Computed values

At the PBEsol on HSE06 geometries level, an Al-vacancy complex (Al_Si–V_Si) in Si-I (charge -2, spin 1/2, about C2h symmetry, nucleus: Si with 4 Si at 2.34 to 2.37 Å, 2.36 Å from the atom with the most spin, mean of 4 alike) (remark: the isotropic part lacks core polarization) shows a Si-29 contact hyperfine constant of -3.75 MHz and a b(²⁹Si) (A∥ = a + 2b) of -2.60 MHz.